r2SCAN+rVV10 gives a neutral O vacancy (VO) (4-fold site) in Sr2CrTaO6 [I4/m, no. 87] (30-atom cell, from the pure elements) (remark: not the ground state; doubtful: it includes the strain energy of another functional's geometry) an E_form of 6.31 eV. r2SCAN+D3(BJ)-ATM predicts that a neutral C vacancy (Vac_C) in Nb4V2CN5 [P3m1, no. 156] (48-atom cell, from the pure elements) has an E_form of 1.55 eV. HSE06 gives a neutral Ba vacancy in Ba2GeTe5 [Cm] (32-atom cell, from the pure elements) (remark: doubtful: it includes the strain energy of another functional's geometry) an E_form of 5.00 eV. SCAN predicts that a neutral Bi vacancy (VBi) in Ba5BiAs2 [I4/mcm, no. 140] (32-atom cell, from the pure elements) (remark: doubtful: it includes the strain energy of another functional's geometry) has an E_form of 3.49 eV. PBEsol predicts that a neutral B vacancy (VB) in Co3BSn [Pm-3m, no. 221] (35-atom cell, from the pure elements) (remark: doubtful: the cells may be in different spin or electronic states, so their differences needn't come from the stated change) has an E_form of 0.55 eV. r2SCAN+SOC predicts that neutral antisite vanadium on the Ru sublattice in TaVMoRu [P4mm, no. 99] (32-atom cell, from the pure elements) (remark: doubtful: it includes the strain energy of another functional's geometry) has an E_form of 0.66 eV. MACE-MPA-0 (machine-learned potential) predicts that a neutral Se vacancy (VSe) (next to 3 Mg and 1 Mn) in BaMg2MnSe4 [Cmcm, no. 63] (32-atom cell, from the pure elements) has an E_form of 3.17 eV. PBEsol gives a neutral Mg vacancy (VMg) in MgPtSn [F-43m, no. 216] (24-atom cell, from the pure elements) an E_form of 2.38 eV. HSE06 gives a neutral Zn vacancy (VZn) (site 5 of 7) in ordered Mg0.125Zn0.875O [Cm, no. 8] (32-atom cell, from the pure elements) (remark: doubtful: it includes the strain energy of another functional's geometry) an E_form of 6.81 eV. HSE06 predicts that a neutral Pt vacancy (VPt) (site 2 of 2) in YRh2Pt [C2/m, no. 12] (36-atom cell, from the pure elements) (remark: doubtful: it includes the strain energy of another functional's geometry) has an E_form of 2.17 eV. PBEsol gives a neutral Ge interstitial in GeSi3C3Sn [P3m1] (48-atom cell, from the pure elements) (remark: doubtful: the cells may differ in a second way, such as a distortion that only some of them made, so their differences needn't come from the stated change) an E_form of -1.38 eV. r2SCAN predicts that a neutral O interstitial in AuSnSb2 [I-42d] (32-atom cell, from the pure elements) has an E_form of -1.41 eV. HSE06 gives a neutral Zn vacancy in Pt5ZnAl2 [Cmmm] (32-atom cell, from the pure elements) (remark: doubtful: it includes the strain energy of another functional's geometry) an E_form of 2.36 eV. HSE06 gives a neutral Al vacancy (VAl) (site 1 of 2) in ordered Ga0.4Al0.6As [C2, no. 5] (40-atom cell, from the pure elements) (remark: doubtful: it includes the strain energy of another functional's geometry) an E_form of 4.68 eV. PBEsol predicts that a neutral Cu vacancy (VCu) (7-fold site) in AgCu8Se6 [R-3, no. 148] (30-atom cell, from the pure elements) has an E_form of 0.05 eV. N12 predicts that neutral antisite Cr on the Ti sublattice (CrTi) in Hf2TiCrN4 [I-4m2, no. 119] (32-atom cell, from the pure elements) (remark: doubtful: it includes the strain energy of another functional's geometry) has an E_form of 2.67 eV. PBEsol gives neutral B in an interstitial position (B_i) in NbMo7 [R-3m, no. 166] (32-atom cell, Nb-rich) an E_form of 1.67 eV. LDA gives a neutral In vacancy (VIn) (site 4 of 5) in In5AlN2As4 [P3m1, no. 156] (36-atom cell, from the pure elements) (remark: doubtful: it includes the strain energy of another functional's geometry) an E_form of 1.94 eV. PET-OMat-S (machine-learned potential) predicts that neutral antisite Ag on the Mg sublattice (AgMg) (12-fold site) in BaMg6Ag4 [P-6m2, no. 187] (33-atom cell, from the pure elements) has an E_form of 0.10 eV. PBEsol predicts that a neutral P vacancy (VP) in La2Ni2SbP [P-6m2, no. 187] (24-atom cell, from the pure elements) has an E_form of 4.03 eV. PBEsol predicts that a neutral O vacancy (VO) (site 2 of 4) in Ba4Sc3O10 [I4/mmm, no. 139] (34-atom cell, from the pure elements) has an E_form of -0.19 eV. r2SCAN+SOC predicts that neutral antisite Ge on the Rh sublattice (GeRh) (site 3 of 3) in Sr2Rh5Ge4 [Fmmm, no. 69] (33-atom cell, from the pure elements) (remark: doubtful: it includes the strain energy of another functional's geometry) has an E_form of 2.37 eV. HSE06 predicts that neutral antisite Al on the Ag sublattice (AlAg) in Au4AgZn2Al [R-3m, no. 166] (32-atom cell, from the pure elements) (remark: doubtful: it includes the strain energy of another functional's geometry) has an E_form of -0.52 eV. r2SCAN+D3(BJ) gives a neutral S vacancy (VS) (site 3 of 6) in Hf3ZrS6Se2 [P3m1, no. 156] (48-atom cell, from the pure elements) an E_form of 4.69 eV.